First-principles data

Formula & Symmetry & Theory & Result \\
\hline
Ba3InAlGe2 & Imm2, No. 44 & r2SCAN meta-GGA & ε2 at 3 eV excluding the intraband (Drude) term 13; ε2 at 5 eV excluding the intraband (Drude) term 5.4 \\
La2YPd2AgIn3 & Amm2, No. 38 & r2SCAN meta-GGA & ε2 at 3 eV excluding the intraband (Drude) term 12; ε2 at 5 eV excluding the intraband (Drude) term 6.3 \\
SrLaAuSi3 & Fmmm, No. 69 & r2SCAN meta-GGA & ε2 at 0.5 eV excluding the intraband (Drude) term 27; ε2 at 0.75 eV excluding the intraband (Drude) term 17; ε2 at 1 eV excluding the intraband (Drude) term 14; ε2 at 1.25 eV excluding the intraband (Drude) term 12; ε2 at 1.5 eV excluding the intraband (Drude) term 16; ε2 at 2 eV excluding the intraband (Drude) term 16 \\
CaPt2Sb2 & P2_1/m, No. 11 & r2SCAN meta-GGA & ε2 at 0.5 eV excluding the intraband (Drude) term 79; ε2 at 0.75 eV excluding the intraband (Drude) term 48; ε2 at 1 eV excluding the intraband (Drude) term 33; ε2 at 1.25 eV excluding the intraband (Drude) term 25; ε2 at 1.5 eV excluding the intraband (Drude) term 19; ε2 at 2 eV excluding the intraband (Drude) term 12 \\